First-principles data

Q: What does HSEsol give for Pt10PbGeP2 (I4/mmm, #139) (remark: doubtful: the cell and its end members may not have kept one structure)?
A: The energy relative to the composition-weighted average of Pt5PbP and Pt5GeP in their P4/mmm forms is 12.10 meV per atom.